Simulation summary

formula, space group, case, method, remark, result
chalcopyrite AgAlS2, -, "Sc incorporated on the Ag sublattice (Sc_Ag), 1 in 8", DFT-PBEsol, "doubtful: the moment doesn't fit the electron count, so bands are partly filled on this k-mesh", total spin moment per cell 1.704 Bohr magnetons; largest local spin magnetic moment μ_spin 0.651 Bohr magnetons
InN6Sc3Y2, Pmm2, "neutral Sc vacancy (V_Sc) (site 3 of 3), 24-atom cell", DFT-r2SCAN, "doubtful: the moment doesn't fit the electron count, so bands are partly filled on this k-mesh", total spin moment per cell 2.657 Bohr magnetons; largest local spin magnetic moment μ_spin 0.385 Bohr magnetons
α-cristobalite GeO2, -, "neutral Ge vacancy (V_Ge), 24-atom cell", MS1, -, total spin moment per cell 4 Bohr magnetons; largest local spin magnetic moment μ_spin 0.829 Bohr magnetons
Ti3TaCo8, P-4m2, "Zr substituting for Ti (next to 12 Co, 2 Ta and 2 Ti), 1 in 6", DFT-PBEsol, doubtful, total spin moment per cell 1.657 Bohr magnetons
Tl4Br3At, Cmmm, "Zn substituting for Tl (next to 2 At and 4 Br), 1 in 16", DFT-r2SCAN, -, total spin moment per cell 1 Bohr magnetons; largest local spin magnetic moment μ_spin 0.396 Bohr magnetons
MgMnHfSe4, Imma, "In substituting for Mn, 1 in 4", r²SCAN+rVV10, "doubtful: the moment doesn't fit the electron count, so bands are partly filled on this k-mesh", total spin moment per cell 4.914 Bohr magnetons; largest local spin magnetic moment μ_spin 4.504 Bohr magnetons
LaAuS2, R-3m, "Cd substituting for Au, 1 in 7", DFT-r2SCAN, -, total spin moment per cell 0.999 Bohr magnetons; largest local spin magnetic moment μ_spin 0.213 Bohr magnetons
BaHAt, P4/nmm, "neutral Ba interstitial, 24-atom cell", DFT-r2SCAN, -, total spin moment per cell 2 Bohr magnetons
Nb2O11SrV2, Cm, "Zr incorporated on the vanadium sublattice (Zr_V) (site 1 of 2), 1 in 4", MGGAC, -, total spin moment per cell 0.998 Bohr magnetons; largest local spin magnetic moment μ_spin 0.382 Bohr magnetons
GeN4SiZn2, Pm, "neutral N-on-Zn antisite defect (N_Zn) (4-fold site), 32-atom cell", DFT-r2SCAN, -, total spin moment per cell 1 Bohr magnetons; largest local spin magnetic moment μ_spin 0.414 Bohr magnetons
In4Ga3AlP8, Pm, "neutral In vacancy (site 1 of 4), 32-atom cell", DFT (LDA), doubtful, total spin moment per cell 0.934 Bohr magnetons
CrLiO4Rb, P31c, "F incorporated on the O sublattice (F_O) (5-fold site), 1 in 24", DFT-PBEsol, -, total spin moment per cell 1 Bohr magnetons; largest local spin magnetic moment μ_spin 0.711 Bohr magnetons
K2Mo2O7, P-1, "N incorporated on the O sublattice (N_O) (site 3 of 7), 1 in 28", r²SCAN+rVV10, -, total spin moment per cell 1 Bohr magnetons; largest local spin magnetic moment μ_spin 0.630 Bohr magnetons
NiO4W, P2/c, "Sc incorporated on the W sublattice (Sc_W), 1 in 4", DFT-r2SCAN, not the ground state, total spin moment per cell 5 Bohr magnetons; largest local spin magnetic moment μ_spin 1.602 Bohr magnetons
Ga4InP4Sb, Imm2, "neutral Ga-on-P antisite defect (Ga_P) (next to 4 Ga), 30-atom cell", DFT-r2SCAN, "doubtful: the moment doesn't fit the electron count, so bands are partly filled on this k-mesh", total spin moment per cell 0.795 Bohr magnetons; largest local spin magnetic moment μ_spin 0.085 Bohr magnetons
CsH, P63/mmc, "neutral H vacancy (V_H), 36-atom cell", DFT-PBEsol, -, total spin moment per cell 1 Bohr magnetons; largest local spin magnetic moment μ_spin 0.021 Bohr magnetons
Mg2Cd3S5, R3m, "Ag substituting for Mg (site 1 of 2), 1 in 8", AM05, "doubtful: the moment doesn't fit the electron count, so bands are partly filled on this k-mesh", total spin moment per cell 0.555 Bohr magnetons; largest local spin magnetic moment μ_spin 0.109 Bohr magnetons
Sr3CaIrO6, R-3c, "N substituting for O, 1 in 24", DFT-PBEsol, -, total spin moment per cell 1 Bohr magnetons; largest local spin magnetic moment μ_spin 0.524 Bohr magnetons
KN2O2SF5, P21/m, "Cl substituting for S, 1 in 4", r²SCAN+rVV10, -, total spin moment per cell 1 Bohr magnetons; largest local spin magnetic moment μ_spin 0.382 Bohr magnetons
As4B5Sb, R3m, "neutral As vacancy (V_As) (site 2 of 4), 30-atom cell", DFT-PBEsol, "doubtful: the moment doesn't fit the electron count, so bands are partly filled on this k-mesh", total spin moment per cell 0.625 Bohr magnetons; largest local spin magnetic moment μ_spin 0.083 Bohr magnetons
Ac2MnNiO6, C2/m, "neutral Ni-on-Mn antisite defect (Ni_Mn), 40-atom cell", DFT-r2SCAN, -, total spin moment per cell 17 Bohr magnetons; largest local spin magnetic moment μ_spin 2.794 Bohr magnetons
Al2Ga5InN8, P-4m2, "Si incorporated on the N sublattice (Si_N) (next to 1 Al and 3 Ga), 1 in 16", DFT-r2SCAN, -, total spin moment per cell 1 Bohr magnetons; largest local spin magnetic moment μ_spin 0.220 Bohr magnetons
MnCl2Br2, P-1, "Re substituting for Mn, 1 in 6", DFT-r2SCAN, -, total spin moment per cell 18 Bohr magnetons; largest local spin magnetic moment μ_spin 3.263 Bohr magnetons
Al4AsIn2N5, P3m1, "Pb incorporated on the In sublattice (Pb_In) (site 2 of 2), 1 in 8", PBEsol+D3(BJ)+U, doubtful, total spin moment per cell 0.126 Bohr magnetons; largest local spin magnetic moment μ_spin 0.038 Bohr magnetons
AgCa2IO6, R3, "neutral Ca vacancy (V_Ca) (site 2 of 2), 30-atom cell", DFT-PBEsol, "doubtful: the moment doesn't fit the electron count, so bands are partly filled on this k-mesh", total spin moment per cell 0.566 Bohr magnetons; largest local spin magnetic moment μ_spin 0.129 Bohr magnetons
AgInTe2, I-42d, "Mo incorporated on the Ag sublattice (Mo_Ag), 10% Mo", DFT-r2SCAN, "doubtful: the moment doesn't fit the electron count, so bands are partly filled on this k-mesh", total spin moment per cell 0.750 Bohr magnetons; largest local spin magnetic moment μ_spin 0.401 Bohr magnetons
Al5GaN8Sc2, Cm, "neutral Al vacancy (V_Al) (site 4 of 4), 64-atom cell", DFT (LDA), -, total spin moment per cell 2.998 Bohr magnetons; largest local spin magnetic moment μ_spin 0.461 Bohr magnetons
CaCu2O4, Pmna, "Hg incorporated on the Cu sublattice (Hg_Cu), 1 in 8", TM, -, total spin moment per cell 1 Bohr magnetons; largest local spin magnetic moment μ_spin 0.157 Bohr magnetons
AsCuF5, C2/c, -, LDA+U, -, total spin moment per cell 3.999 Bohr magnetons; largest local spin magnetic moment μ_spin 0.767 Bohr magnetons
BaBiCaCuO5, P4mm, "N incorporated on the O sublattice (N_O) (4-fold site), 1 in 20", r²SCAN+D3(BJ)-ATM, doubtful, total spin moment per cell 0.655 Bohr magnetons; largest local spin magnetic moment μ_spin 0.121 Bohr magnetons
Br2Cl4Rb2Zr, C2/m, "In incorporated on the Zr sublattice (In_Zr), 1 in 4", DFT-HSE06, doubtful, total spin moment per cell 1 Bohr magnetons
KTaN2, I-42d, "C substituting for N, 1 in 16", BEEF-vdW, -, total spin moment per cell 1 Bohr magnetons; largest local spin magnetic moment μ_spin 0.279 Bohr magnetons